First-principles data

| crystal | case | method | remark | result |
|---|---|---|---|---|
| Si(100)-2×1 fully covered by Cl-Si-Si-Cl dimers | one impact of a neutral 50 eV Ar atom, incident along the normal, on a line that passes 0.51 Å from Cl 1.9 Å above the top and 0.27 Å from Si at the top, slab at 0 K, depths below the host's highest atom, negative above it | r2SCAN molecular dynamics | one trajectory, not a mean | potential energy change ΔV at 37.6 fs along the trajectory 4.80 eV; potential energy change ΔV at 62.5 fs along the trajectory 13.12 eV; potential energy change ΔV at 142.2 fs along the trajectory 33.52 eV; potential energy change ΔV at 208.2 fs along the trajectory 29.04 eV; potential energy change ΔV at 250.2 fs along the trajectory 24.92 eV; potential energy change ΔV at 292 fs along the trajectory 22.10 eV |
| bare Pt(111) | one impact of a neutral 14.3 eV Xe atom, incident at 45° from the normal, on a line that passes 0.94 Å from Pt at the top and 1.90 Å from Pt at the top, slab at 0 K, depths below the host's highest atom, negative above it | r2SCAN molecular dynamics | one trajectory, not a mean | potential energy change ΔV at 1.3 fs along the trajectory -0.07 eV; potential energy change ΔV at 16.5 fs along the trajectory -0.11 eV; potential energy change ΔV at 30.6 fs along the trajectory -0.13 eV; potential energy change ΔV at 44.7 fs along the trajectory -0.02 eV; potential energy change ΔV at 59 fs along the trajectory 0.76 eV; potential energy change ΔV at 74 fs along the trajectory 2.53 eV |
| bare (100) face of W | one impact of a neutral 25 eV He atom, target at 0 K, bombarded at normal incidence, line of incidence 1.19 Å from W in the surface plane and 1.11 Å from W 1.5 Å beneath it, depth zero at the highest host atom, negative on the vacuum side | r2SCAN molecular dynamics | one trajectory, not a mean | potential energy change ΔV at 0.4 fs along the trajectory 0.04 eV; potential energy change ΔV at 2.2 fs along the trajectory 0.14 eV; potential energy change ΔV at 4.1 fs along the trajectory 0.38 eV; potential energy change ΔV at 6 fs along the trajectory 1.11 eV; potential energy change ΔV at 8 fs along the trajectory 4.77 eV; potential energy change ΔV at 10.2 fs along the trajectory 6.85 eV |